vdW-DF-C09 run on hexagonal Cu2Sn in P6_3/mmc (remark: doubtful: it includes the strain energy of another functional's geometry) finished: formation energy = 0.17 eV/atom
r²SCAN+D3(BJ)-ATM run on tetragonal BaSr2Bi2O6 in I4/mmm finished: lowest optical phonon at the zone centre (negative if imaginary) = -63.26 cm⁻¹, mean electronic relative permittivity = 5.359, long-wavelength refractive index (mean over directions) = 2.315
HSE12s run on triclinic NiAg2Cu2Ir2 in P1, P1 configuration, 46% heteroatomic pairs finished: computed band gap = 0.00 eV
DFT (r2SCAN) run on BaMn2F6 in P-31m, on the lattice of PbMn2F6 finished: net magnetic moment = 1.11 μB/atom
SevenNet-l3i5 (machine-learned potential) run on trigonal W3Si5C8 in P3m1 finished: formation energy = 0.12 eV/atom
rVV10 run on monoclinic C2H8FN4O4P in Cc, uniaxial strain ε = -0.8% along [001] finished: energy relative to the unstrained cell = 0.019 meV/atom, uniaxial stress, positive in tension = -0.176 GPa
optB86b-vdW run on Zr5Ga2C3 in R-3m (remark: doubtful: it includes the strain energy of another functional's geometry) finished: formation energy = -0.87 eV/atom
HISS run on orthorhombic ZrTi5Ga2O2 in Amm2, cell parameters taken from Hf5ZrGa2O2 finished: density of states within about 0.2 eV of the Fermi level = 0.401 states/eV per atom
SevenNet-l3i5 (machine-learned potential) run on monoclinic Ir2As3N in P2_1 (remark: doubtful: it relaxed to a cell whose proportions differ from the given one's by over 8%) finished: lowest optical phonon at the zone centre (negative if imaginary) = 58.52 cm⁻¹
DFT (r2SCAN) run on orthorhombic AgTlS2 in Amm2 finished: formation energy = -0.17 eV/atom
PET-OMAD-S (machine-learned potential) run on orthorhombic La8IrRuZn6 in Cmmm, P = 2 GPa finished: volume = 23.4 Å³/atom
HISS run on tetragonal UBiTe in P4/nmm, biaxially strained by +3% in the (001) plane, cell otherwise fixed finished: computed band gap = 0.00 eV
DFT (r2SCAN) run on TiV2C2 in Immm finished: volume = 11.1 Å³/atom
PET-MAD-S 1.6 (machine-learned potential) run on tetragonal Ta2Nb5 in I4/mmm finished: shear modulus (Hill average) = 14.61 GPa, Young's modulus (Hill average) = 42.02 GPa, elastic constant C11 = 144.4 GPa, elastic constant C12 = 97.74 GPa, elastic constant C13 = 98.43 GPa, elastic constant C33 = 141.8 GPa
N12-SX run on trigonal CsRbCdFeH6 in P3m1, cell parameters taken from CsRbMgFeH6 finished: computed smallest direct gap = 3.774 eV
GFN1-xTB (tight binding) run on orthorhombic In2GaAlN4 in Imm2, (001) in-plane biaxial strain of +1% finished: energy relative to the unstrained cell = 0.842 meV/atom, mean in-plane stress, positive in tension = 0.904 GPa